First-principles data

## adsorbed CC(O)O on Ir(111)
rev-vdW-DF2 results
shortest bond from adsorbate C to surface Ir: 1.97 Å
shortest bond from adsorbate O to surface Ir: 2.10 Å
C-C bond length within the adsorbate: 1.51 Å
longest C-O bond length within the adsorbate: 1.33 Å